DFT results

We ran r2SCAN+rVV10 on the etch step (*Ge)(*Si)GeCl2 + H(g) → (*Si)GeHCl2 + *Ge• (H• breaking the Ge-Ge back bond; once the site has reacted with 1 Cl2) on Si0.5Ge0.5(100)-(2×1):Cl (one Cl per dimer atom) (at a site with one Ge that starts bonded to Cl at 2.18, Cl at 2.27, Si at 2.44 and Ge at 2.52 Å, whose 2.52 Å bond breaks, 1.22 nm² cell) (remark: includes the strain of a crowded layer; one random arrangement of the alloy; other bonds change too) and found that its final-state length of the newly formed Ge–H bond is 1.52 Å.